First-principles data

AgAlCoIr (F-43m), on the lattice of IrCoNiAl
functional: WC
density of states N(E) averaged over approximately E_F ± 0.2 eV: 0.872 states/eV per atom
mean Fermi velocity ⟨v_F⟩: 3.040 10⁵ m/s
spin polarisation in the vicinity of the Fermi level: -65.00 %
largest on-site spin moment: 0.950 μ_B